Computed values

[r2SCAN+rVV10] a-Si₃N₄ with 4.3 NH₂/nm² and 4.3 NH/nm², reaction N-H* + Zr(NMe2)4 → N-Zr(NMe2)3* + HNMe2 (Zr(NMe2)4 = tetrakis(dimethylamido)zirconium), 1.16 nm² supercell (remark: crowded by its periodic images; one patch of a glass that a learned potential made; the slab has a lower form): H–N separation at the saddle point for the bond that forms = 1.29 angstrom, Zr–N separation at the saddle point for the bond that forms = 2.60 angstrom, N–H separation at the saddle point for the bond that breaks = 1.30 angstrom, Zr–N separation at the saddle point for the bond that breaks = 2.36 angstrom, lower limit of the transition-state imaginary frequency = 928 cm-1, ΔE_ZPE of the transition state with respect to the isolated reactants = 0.06 eV
[r2SCAN+rVV10] methylated a-SiO₂ (SiOCH model) with 2.8 Si-CH₃ and 1.4 OH per nm², reaction O-H* + BuCN → O-(BuCN·H)* (BuCN = pentanenitrile), 1.45 nm² supercell (remark: one patch of a glass that a learned potential made; the slab may have a lower form): H–N separation at the saddle point for the bond that forms = 1.08 angstrom, C–O separation at the saddle point for the bond that forms = 2.19 angstrom, O–H separation at the saddle point for the bond that breaks = 1.67 angstrom, lower limit of the transition-state imaginary frequency = 698 cm-1, ΔE_ZPE of the transition state with respect to the isolated reactants = -0.04 eV